Calculated properties

* KAl3SnP4 (P3m1), (11-20) surface plane: r2SCAN+rVV10 E_surf 1.06 J/m²
* Cu12Ti5O16 (I23): an optimally tuned hybrid (PBE-based) tuned short-range exact-exchange admixture 31.1 %, spread Ω of the Wannier function used in the optimal tuning 1.89 Å²